| Crystal | Space group | Theory | Result | experiment |
|---|---|---|---|---|
| ZnS (zinc monosulfide) | P42/mnm | DFT (r2SCAN) | calculated density 3.93 g/cm3; energy above the convex hull of competing phases 51 meV per atom; cohesive energy 3.14 eV atom⁻¹ | ZnS (phase not stated): density 4.09 g/cm³ (298 K, CVD); ZnS (zinc blende, F-43m): cohesive energy 609 kJ/mol |
| NaSi2N3 | P31 | DFT (r2SCAN) | calculated density 3.20 g/cm3; energy above the convex hull of competing phases 36 meV per atom; cohesive energy 5.31 eV atom⁻¹ | - |
| Zr-Ta-W compound ZrTa3W4 | Im-3m | DFT (r2SCAN) | calculated density 16.53 g/cm3; energy above the convex hull of competing phases 134 meV per atom; cohesive energy 7.65 eV atom⁻¹; electronic density of states at the Fermi level N(E_F) 0.96 per eV per atom | - |
| gadolinium zirconium oxide Gd3ZrO | Pm-3m | DFT (r2SCAN) | calculated density 8.14 g/cm3; energy above the convex hull of competing phases 122 meV per atom; cohesive energy 5.24 eV atom⁻¹; electronic density of states at the Fermi level N(E_F) 0.86 per eV per atom | - |
| MnFeCoPt | F-43m | DFT (r2SCAN) | calculated density 11.29 g/cm3; energy above the convex hull of competing phases 157 meV per atom; cohesive energy 4.91 eV atom⁻¹; electronic density of states at the Fermi level N(E_F) 0.47 per eV per atom | - |
| zirconium telluride Zr3Te | Amm2 | DFT-PBEsol | calculated density 7.14 g/cm3; energy above the convex hull of competing phases 199 meV per atom; electronic density of states at the Fermi level N(E_F) 1.02 per eV per atom | - |
| Ba4PbTi2SnO12 | P4/mmm | DFT (r2SCAN) | calculated density 7.01 g/cm3; energy above the convex hull of competing phases 6 meV per atom; cohesive energy 5.68 eV atom⁻¹ | - |
| Er2Ir6B | Fm-3m | DFT-PBEsol | calculated density 18.64 g/cm3; energy above the convex hull of competing phases -54 meV per atom; electronic density of states at the Fermi level N(E_F) 0.42 per eV per atom | - |
| radium lanthanum iron oxide RaLaFe2O5 | P4/mmm | r2SCAN+U | calculated density 7.33 g/cm3; energy above the convex hull of competing phases 20 meV per atom; electronic density of states at the Fermi level N(E_F) 0.05 per eV per atom | - |
| vanadium tungsten boride VW4B3 | I4/mcm | DFT (r2SCAN) | calculated density 14.93 g/cm3; energy above the convex hull of competing phases -18 meV per atom; cohesive energy 7.36 eV atom⁻¹; electronic density of states at the Fermi level N(E_F) 0.39 per eV per atom | - |
| titanium nitride Ti3N | R-3m | DFT (r2SCAN) | calculated density 4.79 g/cm3; energy above the convex hull of competing phases 68 meV per atom; cohesive energy 5.74 eV atom⁻¹; electronic density of states at the Fermi level N(E_F) 0.70 per eV per atom | - |
| gallium titanium oxide Ga4Ti7O20 | C2/m | DFT (r2SCAN) | calculated density 4.68 g/cm3; energy above the convex hull of competing phases 11 meV per atom; cohesive energy 6.17 eV atom⁻¹ | - |
| titanium nickel germanide TiNi9Ge2 | Cmmm | DFT (r2SCAN) | calculated density 8.96 g/cm3; energy above the convex hull of competing phases 10 meV per atom; cohesive energy 4.83 eV atom⁻¹; electronic density of states at the Fermi level N(E_F) 0.48 per eV per atom | - |
| magnesium aluminum telluride MgAl2Te4 | Fd-3m | r2SCAN+rVV10 | calculated density 4.87 g/cm3; energy above the convex hull of competing phases 78 meV per atom; cohesive energy 3.37 eV atom⁻¹ | - |
| Ba7SrPb4Ti4O24 | Pmm2 | DFT (r2SCAN) | calculated density 7.03 g/cm3; energy above the convex hull of competing phases 25 meV per atom; cohesive energy 5.50 eV atom⁻¹ | - |
| Mn-Fe-Co-Ni compound Mn3Fe3Co2Ni4 | P4/mmm | DFT (r2SCAN) | calculated density 7.93 g/cm3; energy above the convex hull of competing phases 33 meV per atom; cohesive energy 4.52 eV atom⁻¹; electronic density of states at the Fermi level N(E_F) 0.51 per eV per atom | - |
| Cd9O2S7 | P-4m2 | r2SCAN+rVV10 | calculated density 5.18 g/cm3; energy above the convex hull of competing phases 37 meV per atom; cohesive energy 3.04 eV atom⁻¹ | - |
| Ti-Ir-Ga compound Ti2Ir5Ga | P4/mmm | DFT (r2SCAN) | calculated density 16.35 g/cm3; energy above the convex hull of competing phases 58 meV per atom; cohesive energy 6.75 eV atom⁻¹; electronic density of states at the Fermi level N(E_F) 0.57 per eV per atom | - |
| Mn-Fe-Co-Ni compound Mn3Fe2CoNi3 | P4mm | DFT (r2SCAN) | calculated density 7.80 g/cm3; energy above the convex hull of competing phases 22 meV per atom; cohesive energy 4.42 eV atom⁻¹; electronic density of states at the Fermi level N(E_F) 0.53 per eV per atom | - |
| GaBiGe7O18 | P42nm | DFT (r2SCAN) | calculated density 6.72 g/cm3; energy above the convex hull of competing phases 47 meV per atom; cohesive energy 4.78 eV atom⁻¹ | - |
| titanium vanadium carbide TiVC2 | R-3m | DFT (r2SCAN) | calculated density 5.39 g/cm3; cohesive energy 6.91 eV atom⁻¹; electronic density of states at the Fermi level N(E_F) 0.40 per eV per atom | - |
| Ti2Ta2V6GaAl3C6 | P-6m2 | DFT (r2SCAN) | calculated density 6.80 g/cm3; energy above the convex hull of competing phases 34 meV per atom; cohesive energy 6.29 eV atom⁻¹; electronic density of states at the Fermi level N(E_F) 0.46 per eV per atom | - |
| Ho-Ru-Pt compound Ho2RuPt | Fm-3m | DFT (r2SCAN) | calculated density 13.22 g/cm3; energy above the convex hull of competing phases 49 meV per atom; electronic density of states at the Fermi level N(E_F) 0.39 per eV per atom | - |
| PtRhCoFe6Mn | P4mm | DFT (r2SCAN) | calculated density 9.82 g/cm3; energy above the convex hull of competing phases 52 meV per atom; cohesive energy 4.92 eV atom⁻¹; electronic density of states at the Fermi level N(E_F) 0.36 per eV per atom | - |
| hafnium niobium aluminum nitride Hf3Nb2Al3N | P63/mcm | DFT-PBEsol | calculated density 9.22 g/cm3; energy above the convex hull of competing phases 6 meV per atom; electronic density of states at the Fermi level N(E_F) 0.67 per eV per atom | - |
| Ti2Zr2ZnCa3O12 | P42/n | DFT (r2SCAN) | calculated density 4.64 g/cm3; energy above the convex hull of competing phases 59 meV per atom; cohesive energy 6.42 eV atom⁻¹ | - |
| magnesium tantalum nitride Mg2TaN2 | P-3m1 | vdW-DF-cx | calculated density 6.86 g/cm3; energy above the convex hull of competing phases 151 meV per atom; electronic density of states at the Fermi level N(E_F) 0.31 per eV per atom | - |
| Zn8TeSe2S5 | C2 | DFT (r2SCAN) | calculated density 4.72 g/cm3; energy above the convex hull of competing phases 21 meV per atom; cohesive energy 2.99 eV atom⁻¹ | - |
| rubidium germanide Rb4Ge9 | I4mm | DFT (r2SCAN) | calculated density 3.78 g/cm3; energy above the convex hull of competing phases 38 meV per atom; cohesive energy 3.06 eV atom⁻¹ | - |